| Formula | Space group | Theory | Result |
|---|---|---|---|
| Co1 Pt3 Si4 Y2 | P-4m2 | DFT-r2SCAN | plasma frequency 3.12 eV; RMS Fermi velocity 4.16 ×10⁵ m/s; product of resistivity and mean free path 23.2 ×10⁻¹⁶ Ω m²; minimum plasma energy ħω_p 2.66 eV; max. plasma freq. 3.32 eV; resistivity × MFP along the best axis 21.1 ×10⁻¹⁶ Ω m² |
| Na4 Pt3 | P6/mmm | DFT-r2SCAN | spectral reflectance R(λ) at 450 nm 43 %; spectral reflectance R(λ) at 550 nm 46 %; spectral reflectance R(λ) at 633 nm 51 %; spectral reflectance R(λ) at 650 nm 52 % |
| Br6 Hf1 Te4 | P-1 | r2SCAN+rVV10 | centroid of the occupied Br 4p PDOS (E_VBM = 0) -1.93 eV |
| Ca1 Pd1 Si1 Zn2 | Imm2 | DFT-r2SCAN | modulus of rigidity (G) 27.2 GPa; tensile modulus 73.6 GPa; transverse contraction ratio 0.35; density 5.64 g cm⁻³; bulk modulus 81.8 GPa; universal anisotropy index A^U 0.87 |